PBE0-D3(BJ)/SMD//B3LYP-D4 predicts that the aqueous cleavage of the Si-N bond of Si(NH2)3-NHSiH3 (a cluster model of silicon nitride) by F⁻ (3 further explicit waters, etchant at 1 mol/L, associative path) (remark: this method missed its lab check) has a Gibbs energy of the reactant complex relative to the separated reactants (25 °C) of 20.4 kJ/mol, a Gibbs energy of the first transition state relative to the separated reactants (Si-F forms, 25 °C) of 68.1 kJ/mol, a Gibbs energy of the first intermediate relative to the separated reactants (adduct, 25 °C) of 46.7 kJ/mol, a Gibbs energy of the second transition state relative to the separated reactants (H transfer, 25 °C) of 68.9 kJ/mol, a Gibbs energy of the second intermediate relative to the separated reactants (adduct, 25 °C) of 71.7 kJ/mol and a Gibbs energy of the third transition state relative to the separated reactants (Si-N breaks, 25 °C) of 85.6 kJ/mol.

ωB97M-V/C-PCM//B3LYP-D4 predicts that the aqueous cleavage of the Si-F bond of SiH2(SiH3)-F (a cluster model of silicon after a halogen's etch) by acid hydrolysis with H3O⁺ (3 further explicit waters, etchant at 1 mol/L, associative path) (remark: this method missed its lab check; probably too high, as the hydronium must stay beside the bond) has a Gibbs energy of the reactant complex relative to the separated reactants (25 °C) of 41.9 kJ/mol, a Gibbs energy of the intermediate relative to the separated reactants (adduct, 25 °C) of 58.5 kJ/mol, a Gibbs energy of the second transition state relative to the separated reactants (Si-F breaks and H transfer, 25 °C) of 77.5 kJ/mol and a Gibbs energy of the product complex relative to the separated reactants (25 °C) of 76.4 kJ/mol.

r2SCAN-D4/SMD//B3LYP-D4 gives the solution-phase Si-Si bond oxidation of SiH2(SiH3)-SiH3 (Si cluster model, oxidizer: H2SO5, solvent: water) (one-step oxidation by 1 molar preassociated etchant with 3 added explicit waters) (remark: this method missed its lab check) a Gibbs energy of the reactant complex relative to the separated reactants (25 °C) of 32.1 kJ/mol, a Gibbs energy of the transition state relative to the separated reactants (2 Si-O bonds form, Si-Si breaks, O-O breaks and 2 H transfers, 25 °C) of 82.4 kJ/mol and a Gibbs energy of the product complex relative to the separated reactants (25 °C) of -450.8 kJ/mol.

LC-ωPBE-D3(BJ)/SMD//B3LYP-D4 predicts that the aqueous cleavage of the Ta-O bond of TaO(OH)2-OTaO(OH)2 (a cluster model of Ta2O5) by HCl (3 further explicit waters, etchant at 1 mol/L, its parts already together, a path on which the metal first binds the new group) (remark: this method missed its lab check; includes the metal's uptake of water; the metal may hold too few waters; forms with a further bridge, which can be much lower, were left out) has a Gibbs energy of the reactant complex relative to the separated reactants (25 °C) of -90.4 kJ/mol, a Gibbs energy of the first transition state relative to the separated reactants (Ta-Cl forms, 25 °C) of -54.7 kJ/mol, a Gibbs energy of the intermediate relative to the separated reactants (with the bond whole and a new group other than water on the metal, 25 °C) of -89.9 kJ/mol and a Gibbs energy of the product complex relative to the separated reactants (25 °C) of -68.8 kJ/mol.

ωB97M-V/SMD//B3LYP-D4 predicts that the aqueous cleavage of the Si-N bond of Si(OH)3-NHSiF3 (a cluster model of silicon nitride) by acid hydrolysis with H3O⁺ (3 further explicit waters, etchant at 1 mol/L, associative path) (remark: this method missed its lab check; probably too high, as the hydronium must stay beside the bond) has a Gibbs energy of the reactant complex relative to the separated reactants (25 °C) of 33.4 kJ/mol, a Gibbs energy of the first transition state relative to the separated reactants (Si-O forms, 25 °C) of 81.0 kJ/mol, a Gibbs energy of the intermediate relative to the separated reactants (adduct, 25 °C) of 53.6 kJ/mol, a Gibbs energy of the second transition state relative to the separated reactants (Si-N breaks and H transfer, 25 °C) of 53.8 kJ/mol and a Gibbs energy of the product complex relative to the separated reactants (25 °C) of 14.8 kJ/mol.

r2SCAN-D4/SMD//B3LYP-D4 predicts that F⁻-mediated Si–N bond scission in aqueous solution at a Si(OH)-NH vertex of the Si4(NH)6 cage (silicon nitride cluster model, H on the other vertices) (with 3 extra explicit water molecules and 1 M etchant, via an associative route) (remark: this method missed its lab check) has a Gibbs energy of the reactant complex relative to the separated reactants (25 °C) of 6.7 kJ/mol, a Gibbs energy of the first transition state relative to the separated reactants (Si-F forms, 25 °C) of 42.1 kJ/mol, a Gibbs energy of the first intermediate relative to the separated reactants (adduct, 25 °C) of 26.2 kJ/mol, a Gibbs energy of the second transition state relative to the separated reactants (H transfer, 25 °C) of 35.8 kJ/mol, a Gibbs energy of the second intermediate relative to the separated reactants (adduct, 25 °C) of 31.9 kJ/mol and a Gibbs energy of the third transition state relative to the separated reactants (Si-N breaks, 25 °C) of 35.2 kJ/mol.

PBE0-D3(BJ)/SMD//B3LYP-D4 predicts that the H3PO4-assisted hydrolysis of the Si–Si bond in the silicon cluster model Si(SiH3)(OH)2-SiH3 in aqueous solution (explicit solvation by 3 extra waters, 1 molar etchant, direct channel, not via an adduct) (remark: this method missed its lab check) has a Gibbs energy of the reactant complex relative to the separated reactants (25 °C) of 9.4 kJ/mol, a Gibbs energy of the first transition state relative to the separated reactants (Si-O forms, Si-Si breaks and H transfer, 25 °C) of 90.0 kJ/mol, a Gibbs energy of the intermediate relative to the separated reactants (with the bond broken and a new group on the center, 25 °C) of 80.4 kJ/mol, a Gibbs energy of the second transition state relative to the separated reactants (3 H transfers, 25 °C) of 80.9 kJ/mol and a Gibbs energy of the product complex relative to the separated reactants (25 °C) of -83.3 kJ/mol.

DLPNO-CCSD(T)/CBS//B3LYP-D4 plus ωB97M-V/SMD solvation predicts that the aqueous cleavage of the Si-N bond of Si(NH2)3-NH2 (a cluster model of silicon nitride) by H2O2 (keeping its O-O bond) (3 further explicit waters, etchant at 1 mol/L, associative path) (remark: this method missed its lab check) has a Gibbs energy of the reactant complex relative to the separated reactants (25 °C) of 14.1 kJ/mol, a Gibbs energy of the first transition state relative to the separated reactants (Si-O forms, 25 °C) of 58.9 kJ/mol, a Gibbs energy of the intermediate relative to the separated reactants (adduct, 25 °C) of -3.8 kJ/mol, a Gibbs energy of the second transition state relative to the separated reactants (Si-N breaks, 25 °C) of 13.6 kJ/mol and a Gibbs energy of the product complex relative to the separated reactants (25 °C) of -47.8 kJ/mol.

ωB97M-V/SMD//B3LYP-D4 gives the aqueous cleavage of the Si-N bond of Si(OPO(OH)2)(OH)2-NHSiH3 (a cluster model of nitride in phosphoric acid) by H3PO4 (with 3 extra explicit water molecules and 1 M etchant, via an associative route) (remark: this method missed its lab check) a Gibbs energy of the reactant complex relative to the separated reactants (25 °C) of 0.5 kJ/mol, a Gibbs energy of the first transition state relative to the separated reactants (Si-O forms and 2 H transfers, 25 °C) of 7.7 kJ/mol, a Gibbs energy of the intermediate relative to the separated reactants (adduct, 25 °C) of -31.3 kJ/mol, a Gibbs energy of the second transition state relative to the separated reactants (Si-N breaks, 25 °C) of 1.7 kJ/mol and a Gibbs energy of the product complex relative to the separated reactants (25 °C) of -70.1 kJ/mol.

ωB97M-V/SMD//B3LYP-D4 gives Si-H bond cleavage in Si(GeH3)(SiH3)2-H (SiGe cluster model) by aqueous HF (with 3 extra explicit water molecules and 1 M etchant, via an associative route) (remark: this method missed its lab check) a Gibbs energy of the reactant complex relative to the separated reactants (25 °C) of 31.5 kJ/mol, a Gibbs energy of the intermediate relative to the separated reactants (adduct, 25 °C) of 81.1 kJ/mol, a Gibbs energy of the second transition state relative to the separated reactants (Si-H breaks and H transfer, 25 °C) of 90.0 kJ/mol and a Gibbs energy of the product complex relative to the separated reactants (25 °C) of -24.2 kJ/mol.

ωB97M-V/SMD//B3LYP-D4 predicts that the breaking of the silicon-silicon bond in Si(OH)2F-SiH3 (a molecular model of silicon) by HF under aqueous conditions (with 3 extra explicit water molecules and 1 M etchant, via an associative route) (remark: this method missed its lab check) has a Gibbs energy of the reactant complex relative to the separated reactants (25 °C) of 18.7 kJ/mol, a Gibbs energy of the first transition state relative to the separated reactants (Si-F forms and 2 H transfers, 25 °C) of 35.2 kJ/mol, a Gibbs energy of the intermediate relative to the separated reactants (adduct, 25 °C) of 23.0 kJ/mol, a Gibbs energy of the second transition state relative to the separated reactants (Si-Si breaks and 3 H transfers, 25 °C) of 81.6 kJ/mol and a Gibbs energy of the product complex relative to the separated reactants (25 °C) of -115.9 kJ/mol.

LC-ωPBE-D3(BJ)/SMD//B3LYP-D4 predicts that Si-O cleavage by aqueous acetic acid in a Si(OH)2F-OSi(OH)3 cluster representing SiO2 (with 3 extra explicit water molecules and 1 M etchant, via an associative route) (remark: this method missed its lab check) has a Gibbs energy of the reactant complex relative to the separated reactants (25 °C) of 8.0 kJ/mol, a Gibbs energy of the first transition state relative to the separated reactants (Si-O forms, 25 °C) of 40.0 kJ/mol, a Gibbs energy of the first intermediate relative to the separated reactants (adduct, 25 °C) of 35.0 kJ/mol, a Gibbs energy of the second transition state relative to the separated reactants (H transfer, 25 °C) of 68.6 kJ/mol, a Gibbs energy of the second intermediate relative to the separated reactants (adduct, 25 °C) of 68.8 kJ/mol and a Gibbs energy of the third transition state relative to the separated reactants (Si-O breaks, 25 °C) of 76.9 kJ/mol.

r2SCAN-D4/SMD//B3LYP-D4 gives the reaction in water in which the HO2⁻ anion oxidizes the Ge–H bond of the Ge cluster model Ge(GeH3)2F-H (microsolvated by 3 additional H2O, c(etchant) = 1 mol/L, oxidation in multiple steps) (remark: this method missed its lab check) a Gibbs energy of the reactant complex relative to the separated reactants (25 °C) of 12.3 kJ/mol, a Gibbs energy of the intermediate relative to the separated reactants (adduct, 25 °C) of -12.4 kJ/mol, a Gibbs energy of the second transition state relative to the separated reactants (H-O forms, Ge-H breaks, O-O breaks and H transfer, 25 °C) of 56.7 kJ/mol and a Gibbs energy of the product complex relative to the separated reactants (25 °C) of -378.3 kJ/mol.

ωB97M-V/SMD//B3LYP-D4 gives HF-assisted hydrolysis of the Si–O bond in the SiO2 cluster model Si(OSiH3)F2-OSiH3 in aqueous solution (with 3 extra explicit water molecules and 1 M etchant, via an associative route) (remark: this method missed its lab check) a Gibbs energy of the reactant complex relative to the separated reactants (25 °C) of 33.0 kJ/mol, a Gibbs energy of the first transition state relative to the separated reactants (Si-O forms, 25 °C) of 46.0 kJ/mol, a Gibbs energy of the first intermediate relative to the separated reactants (adduct, 25 °C) of 38.7 kJ/mol, a Gibbs energy of the second transition state relative to the separated reactants (2 H transfers, 25 °C) of 56.9 kJ/mol, a Gibbs energy of the second intermediate relative to the separated reactants (adduct, 25 °C) of 40.9 kJ/mol and a Gibbs energy of the third intermediate relative to the separated reactants (adduct, 25 °C) of 57.5 kJ/mol.

ωB97M-V/SMD//B3LYP-D4 gives the aqueous cleavage of the Si-N bond of SiF3-NH2 (a cluster model of silicon nitride) by OH⁻ (3 further explicit waters, etchant at 1 mol/L, associative path) (remark: this method missed its lab check) a Gibbs energy of the reactant complex relative to the separated reactants (25 °C) of 33.8 kJ/mol, a Gibbs energy of the first transition state relative to the separated reactants (Si-O forms, 25 °C) of 39.6 kJ/mol, a Gibbs energy of the first intermediate relative to the separated reactants (adduct, 25 °C) of 13.3 kJ/mol, a Gibbs energy of the second intermediate relative to the separated reactants (adduct, 25 °C) of -66.7 kJ/mol, a Gibbs energy of the third transition state relative to the separated reactants (H transfer, 25 °C) of -27.5 kJ/mol and a Gibbs energy of the third intermediate relative to the separated reactants (adduct, 25 °C) of -43.8 kJ/mol.

DLPNO-CCSD(T)/CBS//B3LYP-D4 plus ωB97M-V/SMD solvation gives the aqueous cleavage of the Si-F bond of Si(SiH3)3-F (a cluster model of silicon after a halogen's etch) by HO2⁻ (keeping its O-O bond) (3 further explicit waters, etchant at 1 mol/L, associative path) (remark: this method missed its lab check) a Gibbs energy of the reactant complex relative to the separated reactants (25 °C) of 23.7 kJ/mol, a Gibbs energy of the first transition state relative to the separated reactants (Si-O forms, 25 °C) of 40.2 kJ/mol, a Gibbs energy of the intermediate relative to the separated reactants (adduct, 25 °C) of -22.6 kJ/mol, a Gibbs energy of the second transition state relative to the separated reactants (Si-F breaks, 25 °C) of 10.1 kJ/mol and a Gibbs energy of the product complex relative to the separated reactants (25 °C) of -16.2 kJ/mol.

r2SCAN-D4/SMD//B3LYP-D4 predicts that the wet-etch step in which HF in water breaks the Si-Ge bond of the SiGe cluster model Si(GeH3)3-GeH3 (with 3 extra explicit water molecules and 1 M etchant, via an associative route) (remark: this method missed its lab check) has a Gibbs energy of the reactant complex relative to the separated reactants (25 °C) of 27.8 kJ/mol, a Gibbs energy of the first transition state relative to the separated reactants (Si-F forms and 2 H transfers, 25 °C) of 102.3 kJ/mol, a Gibbs energy of the first intermediate relative to the separated reactants (adduct, 25 °C) of 87.4 kJ/mol, a Gibbs energy of the second intermediate relative to the separated reactants (with the bond broken and a new group on the center, 25 °C) of 110.5 kJ/mol, a Gibbs energy of the third transition state relative to the separated reactants (2 H transfers, 25 °C) of 112.4 kJ/mol and a Gibbs energy of the product complex relative to the separated reactants (25 °C) of 1.0 kJ/mol.

LC-ωPBE-D3(BJ)/SMD//B3LYP-D4 gives aqueous-phase Si–H bond breaking induced by F⁻ in the SiH(SiH3)2–H cluster representing Si (with 3 extra explicit water molecules and 1 M etchant, via an associative route) (remark: this method missed its lab check) a Gibbs energy of the reactant complex relative to the separated reactants (25 °C) of 35.3 kJ/mol, a Gibbs energy of the first transition state relative to the separated reactants (Si-F forms, 25 °C) of 74.7 kJ/mol, a Gibbs energy of the intermediate relative to the separated reactants (adduct, 25 °C) of 63.3 kJ/mol, a Gibbs energy of the second transition state relative to the separated reactants (Si-H breaks and H transfer, 25 °C) of 121.9 kJ/mol and a Gibbs energy of the product complex relative to the separated reactants (25 °C) of 1.3 kJ/mol.

ωB97M-V/SMD//B3LYP-D4 predicts that the aqueous cleavage of the Si-N bond of Si(OH)3-NHSi(CH3)3 (a cluster model of SiCN) by HF2⁻ (3 further explicit waters, etchant at 1 mol/L, associative path) (remark: this method missed its lab check) has a Gibbs energy of the reactant complex relative to the separated reactants (25 °C) of 19.5 kJ/mol, a Gibbs energy of the first transition state relative to the separated reactants (Si-F forms, 25 °C) of 44.6 kJ/mol, a Gibbs energy of the intermediate relative to the separated reactants (adduct, 25 °C) of -6.5 kJ/mol, a Gibbs energy of the second transition state relative to the separated reactants (Si-N breaks, 25 °C) of 2.9 kJ/mol and a Gibbs energy of the product complex relative to the separated reactants (25 °C) of -25.1 kJ/mol.

r2SCAN-D4/SMD//B3LYP-D4 predicts that the GeHF2-GeH3 + CH3COOOH reaction (aqueous Ge-Ge oxidation, cluster model of Ge) (microsolvated by 3 additional H2O, c(etchant) = 1 mol/L, oxidation in multiple steps) (remark: this method missed its lab check) has a Gibbs energy of the reactant complex relative to the separated reactants (25 °C) of 21.4 kJ/mol, a Gibbs energy of the intermediate relative to the separated reactants (adduct, 25 °C) of 34.7 kJ/mol, a Gibbs energy of the second transition state relative to the separated reactants (2 Ge-O bonds form, Ge-Ge breaks and O-O breaks, 25 °C) of 54.1 kJ/mol and a Gibbs energy of the product complex relative to the separated reactants (25 °C) of -356.7 kJ/mol.

ωB97M-V/SMD//B3LYP-D4 gives the oxidative attack of H2O2 on the Si–Si bond of the SiGe model cluster SiH(GeH3)2-SiH3 in aqueous solution (one-step oxidation, [etchant] = 1 M, 3 extra explicit H2O) (remark: this method missed its lab check) a Gibbs energy of the reactant complex relative to the separated reactants (25 °C) of 29.4 kJ/mol, a Gibbs energy of the transition state relative to the separated reactants (2 Si-O bonds form, Si-Si breaks, O-O breaks and 4 H transfers, 25 °C) of 133.8 kJ/mol and a Gibbs energy of the product complex relative to the separated reactants (25 °C) of -456.2 kJ/mol.

LC-ωPBE-D3(BJ)/SMD//B3LYP-D4 predicts that the Si-O bond-breaking step in the etching of borosilicate glass by aqueous HF + H3O⁺ (cluster model SiF3-OB(OH)2) (microsolvated by 3 additional H2O, c(preassociated etchant) = 1 mol/L, associative path) (remark: this method missed its lab check) has a Gibbs energy of the reactant complex relative to the separated reactants (25 °C) of 32.4 kJ/mol, a Gibbs energy of the first transition state relative to the separated reactants (Si-F forms and H transfer, 25 °C) of 52.7 kJ/mol, a Gibbs energy of the first intermediate relative to the separated reactants (adduct, 25 °C) of 15.4 kJ/mol, a Gibbs energy of the second intermediate relative to the separated reactants (adduct, 25 °C) of 17.9 kJ/mol, a Gibbs energy of the third transition state relative to the separated reactants (Si-O breaks, 25 °C) of 25.2 kJ/mol and a Gibbs energy of the product complex relative to the separated reactants (25 °C) of 17.7 kJ/mol.

r2SCAN-D4/SMD//B3LYP-D4 gives the aqueous oxidation of the Si-H bond of SiH(GeH3)2-H (a cluster model of SiGe) by HO2⁻ (3 further explicit waters, etchant at 1 mol/L, multistep oxidation) (remark: this method missed its lab check) a Gibbs energy of the reactant complex relative to the separated reactants (25 °C) of 21.7 kJ/mol, a Gibbs energy of the first transition state relative to the separated reactants (Si-O forms, 25 °C) of 30.3 kJ/mol, a Gibbs energy of the intermediate relative to the separated reactants (adduct, 25 °C) of 12.9 kJ/mol, a Gibbs energy of the second transition state relative to the separated reactants (H-O forms, Si-H breaks, O-O breaks and H transfer, 25 °C) of 40.4 kJ/mol and a Gibbs energy of the product complex relative to the separated reactants (25 °C) of -412.0 kJ/mol.

DLPNO-CCSD(T)/CBS//B3LYP-D4 plus ωB97M-V/SMD solvation predicts that the Si-N bond-breaking reaction in wet etching of silicon nitride by aqueous F⁻ (cluster model Si(NH2)(OH)2-NHSiH3) (with 3 extra explicit water molecules and 1 M etchant, via an associative route) (remark: this method missed its lab check) has a Gibbs energy of the reactant complex relative to the separated reactants (25 °C) of 25.9 kJ/mol, a Gibbs energy of the first transition state relative to the separated reactants (Si-F forms, 25 °C) of 47.6 kJ/mol, a Gibbs energy of the first intermediate relative to the separated reactants (adduct, 25 °C) of 35.1 kJ/mol, a Gibbs energy of the second transition state relative to the separated reactants (H transfer, 25 °C) of 72.7 kJ/mol, a Gibbs energy of the second intermediate relative to the separated reactants (adduct, 25 °C) of 61.9 kJ/mol and a Gibbs energy of the third transition state relative to the separated reactants (H transfer, 25 °C) of 69.9 kJ/mol.

PBE0-D3(BJ)/SMD//B3LYP-D4 gives the reaction of water with SiH2(SiH3)-F (a cluster model for silicon previously etched with a halogen) that breaks the Si-F bond in aqueous solution (3 additional explicit water molecules, pure water, associative mechanism) (remark: this method missed its lab check) a Gibbs energy of the reactant complex relative to the separated reactants (25 °C) of 19.5 kJ/mol, a Gibbs energy of the first intermediate relative to the separated reactants (adduct, 25 °C) of 18.0 kJ/mol, a Gibbs energy of the second intermediate relative to the separated reactants (adduct, 25 °C) of 59.0 kJ/mol and a Gibbs energy of the product complex relative to the separated reactants (25 °C) of 21.8 kJ/mol.

PBE0-D3(BJ)/SMD//B3LYP-D4 gives the aqueous cleavage of the Y-O bond of Y(OH)2(H2O)-OY(OH)2(H2O) (a cluster model of Y2O3) by HF with H3O⁺ (3 further explicit waters, etchant at 1 mol/L, its parts already together, a path on which the metal first binds the new group) (remark: this method missed its lab check; includes the metal's uptake of water; the metal may hold too few waters; forms with a further bridge, which can be much lower, were left out) a Gibbs energy of the reactant complex relative to the separated reactants (25 °C) of -161.9 kJ/mol, a Gibbs energy of the first transition state relative to the separated reactants (Y-F forms, 25 °C) of -138.6 kJ/mol, a Gibbs energy of the first intermediate relative to the separated reactants (with the bond whole and a new group other than water on the metal, 25 °C) of -173.2 kJ/mol, a Gibbs energy of the second transition state relative to the separated reactants (2 H transfers, 25 °C) of -152.7 kJ/mol, a Gibbs energy of the second intermediate relative to the separated reactants (with the bond whole and a new group other than water on the metal, 25 °C) of -149.6 kJ/mol and a Gibbs energy of the product complex relative to the separated reactants (25 °C) of -150.1 kJ/mol.

ωB97M-V/SMD//B3LYP-D4 gives OH⁻ attack on a Si(OH)3-OSi(OH)3 cluster representing SiO2 with Si–O bond rupture in aqueous medium (with 6 extra explicit water molecules and 1 M etchant, via an associative route) (remark: this method missed its lab check) a Gibbs energy of the reactant complex relative to the separated reactants (25 °C) of -38.4 kJ/mol, a Gibbs energy of the first transition state relative to the separated reactants (Si-O forms, 25 °C) of 19.9 kJ/mol, a Gibbs energy of the first intermediate relative to the separated reactants (adduct, 25 °C) of 19.5 kJ/mol, a Gibbs energy of the second intermediate relative to the separated reactants (adduct, 25 °C) of -7.1 kJ/mol, a Gibbs energy of the third transition state relative to the separated reactants (Si-O breaks, 25 °C) of 7.8 kJ/mol and a Gibbs energy of the product complex relative to the separated reactants (25 °C) of -25.6 kJ/mol.

LC-ωPBE-D3(BJ)/SMD//B3LYP-D4 gives the aqueous cleavage of the Si-C bond of Si(OH)3-CH2Cl (a cluster model of a low-k film, as made or after a plasma) by HF (with 3 extra explicit water molecules and 1 M etchant, via an associative route) (remark: this method missed its lab check) a Gibbs energy of the reactant complex relative to the separated reactants (25 °C) of 17.0 kJ/mol, a Gibbs energy of the first transition state relative to the separated reactants (Si-F forms and 2 H transfers, 25 °C) of 58.5 kJ/mol, a Gibbs energy of the intermediate relative to the separated reactants (adduct, 25 °C) of 44.1 kJ/mol, a Gibbs energy of the second transition state relative to the separated reactants (Si-C breaks and 2 H transfers, 25 °C) of 161.9 kJ/mol and a Gibbs energy of the product complex relative to the separated reactants (25 °C) of -96.7 kJ/mol.

ωB97M-V/C-PCM//B3LYP-D4 predicts that the aqueous cleavage of the Si-N bond of Si(NH2)2F-NHSiH3 (a cluster model of silicon nitride) by water (helped by NH4⁺) (with 3 extra explicit water molecules and 1 M etchant, via an associative route) (remark: this method missed its lab check) has a Gibbs energy of the reactant complex relative to the separated reactants (25 °C) of 31.1 kJ/mol, a Gibbs energy of the first transition state relative to the separated reactants (Si-O forms, 25 °C) of 46.3 kJ/mol, a Gibbs energy of the first intermediate relative to the separated reactants (adduct, 25 °C) of 40.3 kJ/mol, a Gibbs energy of the second transition state relative to the separated reactants (H transfer, 25 °C) of 53.4 kJ/mol, a Gibbs energy of the second intermediate relative to the separated reactants (adduct, 25 °C) of 42.2 kJ/mol and a Gibbs energy of the third transition state relative to the separated reactants (2 H transfers, 25 °C) of 47.4 kJ/mol.

PBE0-D3(BJ)/SMD//B3LYP-D4 gives the aqueous cleavage of the Si-N bond of Si(NH2)2-NH in the ring Si(NH2)2NH(SiH2NH)2 (a cluster model of silicon nitride) by HF (3 further explicit waters, etchant at 1 mol/L, associative path) (remark: this method missed its lab check) a Gibbs energy of the reactant complex relative to the separated reactants (25 °C) of -7.8 kJ/mol, a Gibbs energy of the first transition state relative to the separated reactants (Si-F forms, 25 °C) of 21.8 kJ/mol, a Gibbs energy of the first intermediate relative to the separated reactants (adduct, 25 °C) of -25.9 kJ/mol, a Gibbs energy of the second intermediate relative to the separated reactants (adduct, 25 °C) of 12.2 kJ/mol, a Gibbs energy of the third transition state relative to the separated reactants (H transfer, 25 °C) of 13.1 kJ/mol and a Gibbs energy of the third intermediate relative to the separated reactants (adduct, 25 °C) of -8.6 kJ/mol.

ωB97M-V/SMD//B3LYP-D4 predicts that the aqueous cleavage of the Si-O bond of SiH-O at a corner of the cage Si4O6, whose other corners bear H (a cluster model of hydrogen silsesquioxane) by water (helped by H3PO4) (with 3 extra explicit water molecules and 1 M etchant, via an associative route) (remark: this method missed its lab check) has a Gibbs energy of the reactant complex relative to the separated reactants (25 °C) of 30.4 kJ/mol, a Gibbs energy of the first transition state relative to the separated reactants (Si-O forms, 25 °C) of 37.1 kJ/mol, a Gibbs energy of the first intermediate relative to the separated reactants (adduct, 25 °C) of 27.7 kJ/mol, a Gibbs energy of the second transition state relative to the separated reactants (Si-O forms, 25 °C) of 54.4 kJ/mol, a Gibbs energy of the second intermediate relative to the separated reactants (adduct, 25 °C) of 47.0 kJ/mol and a Gibbs energy of the third transition state relative to the separated reactants (Si-O breaks, 25 °C) of 55.3 kJ/mol.

LC-ωPBE-D3(BJ)/SMD//B3LYP-D4 predicts that the breaking of the Si-N bond by NH2O⁻(aq) in SiN_x modeled as the cluster Si(NH2)2F-NHSiH3 (with 3 extra explicit water molecules and 1 M etchant, via an associative route) (remark: this method missed its lab check) has a Gibbs energy of the reactant complex relative to the separated reactants (25 °C) of 19.8 kJ/mol, a Gibbs energy of the first transition state relative to the separated reactants (Si-O forms, 25 °C) of 50.0 kJ/mol, a Gibbs energy of the first intermediate relative to the separated reactants (adduct, 25 °C) of -12.5 kJ/mol, a Gibbs energy of the second transition state relative to the separated reactants (H transfer, 25 °C) of 0.4 kJ/mol, a Gibbs energy of the second intermediate relative to the separated reactants (adduct, 25 °C) of -12.3 kJ/mol and a Gibbs energy of the third transition state relative to the separated reactants (Si-O forms, 25 °C) of 41.6 kJ/mol.